When interstitial H in amorphous In-Ga-Zn oxide (In:Ga:Zn = 3:2:1) (charge -1, with H bonded to Ga at 1.67 Å, Zn at 1.69 Å, and 2.32 Å from the nearest O) is calculated with r²SCAN (remark: a learned potential made the glass; this method's wavenumbers just missed their lab check), the largest harmonic wavenumber of the hydrogen vibrations is 1580 cm⁻¹ and the net Bader charge of H is -0.46 e.
When the band of the scissor of CH2 bonded to C and Si (one mode per cell) at the reacting site after the step O-H* + Si(nPr)(OMe)3 → O-Si(nPr)(OMe)2* + MeOH on a-SiO2 (4.1 OH/nm²) (in-plane cell area of 1.5 nm²) is calculated with PBEsol (remark: such values missed their lab check in r2SCAN+rVV10; one small patch, and a learned potential made the glass; the product may have lower forms), the harmonic wavenumber is 1366 cm⁻¹.
We ran rev-vdW-DF2 on Mo(CH3C(CH2)(CH3)N)((CH3)3CN)(N(CH3)2)2 adsorbed on Mo(111) and found that its Bader net charge Q_ads is -2.30 e, its ΔΦ (after minus before adsorption) at one adsorbate per 1.55 nm² is -1.01 eV and its highest harmonic vibrational frequency of the adsorbate is 3078 cm⁻¹.
When the N_Cu defect 1.8 Å below the Cu(100) surface (N shifts off the site during geometry optimization) is calculated with BEEF-vdW on rescaled rev-vdW-DF2 geometries (remark: the same calculation in rev-vdW-DF2 missed its lab check on pure metals), the ΔE for host + NH3(g) → host with N in place of one Cu + 3/2 H2(g) + Cu(s) is 2.33 eV and the E_segr from a like site at 5.4 Å depth to this site (negative if exothermic) is -1.24 eV.
We ran HSE06 ΔSCF on r2SCAN+rVV10 geometries on a C atom (bonded to 2 H, C and Ga; C-C 1.52 Å, C-Ga 2.04 Å) of intact adsorbed GaEt3 on unpassivated silicon (100) in the p(2×2) tilted-dimer structure (surface concentration Γ = 0.85 nm⁻²) (remark: not checked against measurements; at best metastable, as a reacted form is lower) and found that its core-level C 1s binding-energy shift (relative to C bonded to 2 H, C and Ga in gaseous GaEt3) is -1.40 eV.
We ran DD-r2SCAN on a Se-on-O substitution (SeO) in monoclinic InGaZnO4 (IGZO) (space group P2/m) (ordered cation arrangement, at the O site with 1 Ga and 3 In nearest neighbours, mean distance 2.15 Å, net magnetization 0 μB in charge state +6 and 1 μB in charge state +5, metastable structure in charge state +6) (remark: it has rearranged away from the named sites; the same atoms are lower as another defect; a lower electronic state was found; one charge is never the lowest (negative U); an unsure charge correction; one vibration describes it poorly; from an extrapolated curve; such barriers missed their lab check, and real ones can be far lower) and found that its classical barrier to electron trapping by the defect in charge state +6, from configuration-coordinate curves is 0.00 eV, its Marcus electron-capture barrier, q = +6 is 0.00 eV and its hole capture barrier from Marcus theory (initial charge state +5) is 0.11 eV.
When H_i defect in amorphous Ga-Zn oxide, cation ratio Ga:Zn = 1:1 (independent structural model 3 with 162 atoms) is calculated with HISS + transition-state theory with r2SCAN prefactors (remark: a learned potential made the glass; the activation energy is too high, to judge by measurements), the log10 D (cm²/s) at 100 °C, q = +1 is -19.5, the log10 D (cm²/s) at 200 °C, q = +1 is -15.4, the log10 D (cm²/s) at 300 °C, q = +1 is -12.8 and the log10 D (cm²/s) at 400 °C, q = +1 is -10.9.
When [Mn(C2H8N2)(H2O)4]2+ (solvent: water) (octahedral, sextet, ligand bound by 2 amine N; ligand, in any protonation state: ethylenediamine) is calculated with ωB97M-V/SMD//B3LYP-D4 with no outer waters, the Mn–ligand Wiberg bond order (amine N donor) is 0.19 and the WBI for the Mn–O_water bond is 0.14.
When the SbF3 crystal (molecular crystal, space group Ama2, 2 formula units per primitive cell) is calculated with r2SCAN-D4//rev-vdW-DF2 (remark: the same calculation in rev-vdW-DF2 missed its lab check on differences between like compounds; melting and decomposition are ignored; the crystal's bond lengths may be wrong, to judge by measurements), the log10 vapour pressure (Pa) at 25 °C is -5.4, the log10 vapour pressure (Pa) at 150 °C is 0.4, the log10 vapour pressure (Pa) at 200 °C is 1.8, the log10 vapour pressure (Pa) at 250 °C is 2.9 and the solid–vapour equilibrium temperature at 1 Torr is 487 K.
We ran harmonic transition-state theory on RPBE//rev-vdW-DF2 on the reaction SiHBr* → SiH* + Br* on Si-terminated tetragonal MoSi2(112) (remark: the surface itself rearranges) and found that its common logarithm of the rate constant of the back reaction in s⁻¹ per site, at 300 °C and unit coverages is 7.4.
When ScSi (space group Cmcm) (0.2 at.% excess Sc) is calculated with RPBE + transition-state theory with r2SCAN vibrations (remark: the same calculation in r2SCAN missed its lab check on diffusion in compounds; a lower path may exist), the E_a(Sc, ∥ c, 300 °C) for net transport, non-tracer is 1.76 eV, the log₁₀(D_c / cm² s⁻¹) for net Sc transport at 100 °C (non-tracer) is -27.6, the log₁₀(D_c / cm² s⁻¹) for net Sc transport at 300 °C (non-tracer) is -19.3 and the log₁₀(D_c / cm² s⁻¹) for net Sc transport at 400 °C (non-tracer) is -17.0.
We ran r2SCAN+rVV10//rev-vdW-DF2 on CH2CHCCH on the Al-terminated (110) surface of Al3Ta (remark: the same calculation in rev-vdW-DF2 missed its lab check) and found that its surface binding energy of the adsorbate, E_b (negative if bound) is -2.21 eV and its ΔE_f [CH4(g)/H2(g) reference] is 5.42 eV.
When the pre-reaction complex of the gas-phase reaction HfI4 + Si(CH3)(OSiH3)3 → Hf(CH3)I3 + SiI(OSiH3)3 (singlet; second reactant: a molecular model of a methyl; surface modeled: a low-k organosilicate) is calculated with r2SCAN-D4//ωB97X-D3(BJ) (remark: not checked against measurements), the enthalpy relative to the separated reactants at 298 K is -11.9 kJ/mol.
We ran LAK on r2SCAN geometries on a Zn atom (with a share of the trapped electrons; neighbours O at 1.93, 2.13 and 2.35 Å; nearest metal In at 2.79 Å; 1.62 Å from the defect) at an O vacancy (charge 0; the missing O was bonded to 3 In and 1 Zn; nearest metals Zn at 1.6 Å, In at 2.0 Å, In at 2.2 Å, In at 2.4 Å and In at 3.6 Å) in amorphous In-Ga-Zn-O (In:Ga:Zn = 5:1:3) (remark: such values missed their lab check; a learned potential made the glass; it may ionize in a larger cell; the sign means little, as η is near 1) and found that its ⁶⁷Zn C_Q is -28.8 MHz and its asymmetry η_Q of the quadrupole coupling tensor is 0.93.
When an N atom (bonded to 4 Ga at 1.95 to 1.96 Å; 6.1 Å into the Al0.25Ga0.75N from the interface at the N face (000-1) of Al0.25Ga0.75N) in a stack of Al2O3/Al0.25Ga0.75N(0001) stack is calculated with HSE06 (remark: one small model of the interface; the glass has partly ordered), the N IAO charge (ground state) is -0.85 e.
We ran transition-state theory on r2SCAN+rVV10 on the reaction Ru(tmm)(CO)3 → Ru(tmm)(CO)2* + CO* (Ru(tmm)(CO)3 = tricarbonyl(trimethylenemethane)ruthenium) at a full inhibitor layer of butanethiol (bound by BuSH → C4H9S* + ½ H2; 5.6 per nm²) on pristine TiN(100) (1.78 nm² supercell, gas pressure 10 Pa) (remark: not checked against measurements; from a constrained structure, not a true saddle; its electronic state is in doubt; the inhibitors move aside, over an unknown barrier; the reference layer relaxed to a lower form; with estimated vibrations) and found that its log10 of the first-order pre-exponential factor for reaction of the adsorbed species in s⁻¹ at 250 °C is 11.3 and its log10 of the rate constant from the adsorbed state in s⁻¹ at 250 °C is -44.1.
We ran r2SCAN with semicore states on an In atom (bonded to 6 O at 2.07 to 2.62 Å) in amorphous In-Ga oxide (In:Ga = 2:1) (defect-free, quenched sample 1) (remark: such values missed their lab check, which had only other elements; a learned potential made the glass) and found that its quadrupole coupling constant C_Q of ¹¹⁵In is 294 MHz.
We ran r2SCAN-D4/SMD//B3LYP-D4 on the aqueous oxidation of the Si-H bond of Si(GeH3)2(OH)-H (a cluster model of SiGe) by H2O2 (3 further explicit waters, etchant at 1 mol/L, multistep oxidation) (remark: this method missed its lab check; in ωB97M-V/SMD it lies below a neighboring minimum, so is no barrier from that side) and found that its first transition-state free energy with respect to infinitely separated reactants (silicon–oxygen bond formation and hydrogen transfer, 25 °C) is 65.6 kJ/mol.
When polar orthorhombic (Pca21) ZrO2 with Si on 6.25% of the cation sites (clamped to the polar phase's (001) plane at +2% biaxial strain, in its own lowest orientation, one quasi-random Zr30Si2O64 cell) is calculated with r²SCAN (remark: not checked against measurements; the best-oriented polar phase is strongly distorted), the theoretical energy band gap (counting any defect levels) is 4.44 eV.
We ran r2SCAN+rVV10//rev-vdW-DF2 on *CH3CH(CH3)CH3 → *CH3C(CH3)CH3 + *H over Ru(0001) (remark: the same calculation in rev-vdW-DF2 missed its lab check) and found that its forward activation barrier from the adsorbed reactant is 0.74 eV and its apparent activation energy relative to the gas-phase reactant is 0.06 eV.
When a surface O atom (bonded to H and 2 Al, and to O of the adsorbate; donating 2 H bonds to O; level with the adsorbate-free surface's top heavy atom) beside adsorbed atomic O on hydroxylated α-Al2O3(0001) (15.3 bridging OH/nm²) (surface concentration Γ = 0.73 nm⁻²) is calculated with r2SCAN+rVV10, the O–H bond length is 0.99 Å, the distance from O to its nearest bonded Al neighbour is 1.91 Å, the O-Al bond length (max) is 2.09 Å, the O–O bond length to the adsorbate is 1.48 Å and the H-to-acceptor separation in the shortest hydrogen bond donated to oxygen is 1.95 Å.
When an O atom (bonded to 1 In and 3 Zn; 3.22 Å from the defect) at an O vacancy (charge 0; the missing O was bonded to 3 In and 1 Zn; nearest metals In at 2.0 Å, In at 2.0 Å, In at 2.7 Å, Zn at 2.7 Å and Zn at 2.9 Å) in amorphous In-Zn oxide (In:Zn = 1:3) is calculated with r²SCAN (remark: not checked against measurements; a learned potential made the glass; it may ionize in a larger cell; with the core hole its sign may differ), the O 1s binding energy shift without final-state effects, relative to the O average in the defect-free film is 0.00 eV and the O 1s binding energy shift in the initial-state approximation, relative to the same atom without the defect is 0.03 eV.
We ran CCSD(T)//ωB97X-D3(BJ) on dissociative electron attachment to gas-phase SeOBr2 yielding SeBr2⁻ + O (remark: not checked against measurements) and found that its reaction threshold energy from thermochemistry at 0 K is 1.09 eV.
We ran r²SCAN on a Ga dangling bond (backed by two As and one O) with added H near the interface of Al2O3 on cation-terminated In0.5Ga0.5As(001) (interface 1 (cation-terminated upper (001) face of In0.5Ga0.5As under Al2O3), 0.4 Å into In0.5Ga0.5As) (remark: one site in one model; this method missed its lab check) and found that its bond length Ga-H (q = 0) is 1.552 Å, its harmonic Ga-H bond-stretching frequency, q = 0 is 1949 cm⁻¹, its anharmonic Ga-H stretch LVM frequency, charge state 0 is 1884 cm⁻¹, its harmonic Ga–deuterium stretch wavenumber, q = 0 is 1389 cm⁻¹ and its anharmonic Ga-D stretching frequency, charge state 0 is 1355 cm⁻¹.